At the HSE06 level, Fr4ClBr3 (space group Pm-3m) shows a lattice constant a of 7.431 Å.
At the MACE-MPA-0 (machine-learned potential) level, the (001) surface of Co3PdNi (space group Cmcm) (8.1 Å film) shows a surface energy of 1.88 J/m².
At the PBEsol level, the (100) facet of CaRhCoP2 (space group I-4m2, No. 119) (3.9 Å slab) shows a work function of 3.98 eV.
At the MS-PBEl level, the point defect Pt(Au) (site 3 of 3) in Pd2Au5Zn (space group Pbam, No. 55) (1 out of 20) (remark: doubtful: it includes the strain energy of another functional's geometry) shows a substitution energy of 0.24 eV.